First-principles data

formula & space group & system & method & remark & result \\
\hline
gamma-PdCl$_{2}$ & - & 2D slab, 2-layer slab & rVV10 & - & cleaving energy 0.35 J/m2 \\
InTeS & Cmcm & Bi substituting for Te, 1 in 12 & r²SCAN & - & substitutional energy 0.35 eV \\
La5GaSe4 & I4/m & (100) surface, 4.8 Å film & MACE-MPA-0 (machine-learned potential) & - & surface energy γ 0.78 J/m2 \\
As1 Ba1 H1 Mg1 & P3m1 & - & HSE06 & - & theoretical minimum direct energy gap 2.930 eV \\
(0 0 1) Mn1 Mo2 V6 surface & C2/m & 6.3 Å slab & PBEsol & - & surface energy γ 3.36 J/m2 \\
ordered Sn$_{0.5}$Ge$_{1.5}$C$_{3}$ & R3m & - & HSE06 & - & theoretical E$_{g}$ 0.00 eV \\
(1 0 0) Al1 In8 surface & I4/mmm & 20.3 Å slab & r2SCAN+D4+SOC & doubtful: it includes the strain energy of another functional's geometry & surface energy γ 0.50 J/m2 \\
ordered Hf$_{0.25}$Zr$_{0.25}$Ti$_{0.5}$Se$_{2}$ & - & substitutional Br on the Se site (next to 2 Ti and 1 Zr) in a sheet, 1 of 32 replaced & MACE-MPA-0 (machine-learned potential) & - & substitutional energy -0.72 eV \\
(1 1 0) H1 Li1 Pd1 surface & P4/mmm & 9.7 Å slab & HSE06 & - & workfunction 2.99 eV \\
Ge1 Pd3 & Pnma & - & vdW-DF-cx & doubtful: it includes the strain energy of another functional's geometry & formation energy -0.44 eV/atom \\
C3 Ce2 Ni5 & P4/mbm & substitutional Si on the C site (7-fold site), 1 of 12 replaced & PBEsol & - & substitutional energy 1.36 eV \\
cubic CdSe & F$\bar{4}$3m & substitutional Te on the Cd site, Te doping level: 25% & HSE06 & - & lattice parameter a 6.287 Å; ⟨d⟩ from the doped site to its 4 NNs 2.980 Å; relative change in volume per atom 6.839 % \\
Na2ZrSe3 & C2/m & (010) surface, 6.0 Å film & r²SCAN & - & E$_{vac}$ − E$_{VBM}$ 5.71 eV \\
SnGeSi2O8 & P1 & - & PBEsol & - & formation energy -2.18 eV/atom \\
Al5 Ni2 Ta1 & I4/mmm & - & MN15-L & - & N(E) within ~0.4 eV of E$_{F}$ 0.285 states/eV per atom \\
(0 0 1) Ga1 Pt2 Si1 surface & P2$_{1}$/m & 18.7 Å slab & r²SCAN & - & theoretical E$_{g}$ 0.00 eV \\
La2Pd6Al & P-3m1 & (10-10) surface, 5.0 Å film & HSE12s & - & N(E) within ~0.2 eV of E$_{F}$ 0.393 states/eV per atom \\
Nb3CrAl2C2 & P3m1 & (11-20) surface, 6.1 Å film & PET-OMat-S (machine-learned potential) & - & surface energy γ 2.40 J/m2 \\
Hf1 Si2 Ti2 & P4/mbm & - & PBEsol & - & formation energy -0.82 eV/atom \\
CuAlSTe & Cc & (010) surface, 7.9 Å film & PBEsol+D3(BJ) & doubtful: it includes the strain energy of another functional's geometry & surface energy γ 0.85 J/m2 \\
(11$\bar{2}$0) As2 In5 N2 P1 surface & R3m & 7.9 Å slab & r2SCAN+SOC & doubtful: it includes the strain energy of another functional's geometry & surface energy γ 0.42 J/m2 \\
Cd6 O1 S5 & R3 & - & PBEsol & - & ΔH$_{mix}$ relative to CdO (P63mc) and CdS (P63mc) 23.12 meV atom⁻¹ \\
(1 1 0) thortveitite-type Co$_{2}$P$_{2}$O$_{7}$ surface & - & 10.0 Å slab & LDA+U & - & maximum local spin moment 2.655 Bohr magnetons \\
Cu1 Er1 Pb1 & P6$_{3}$mc & - & MS0 & - & N(E) within ~0.2 eV of E$_{F}$ 2.236 states/eV per atom; spin polarization near the Fermi level -93.96 %; maximum local spin moment 2.809 Bohr magnetons \\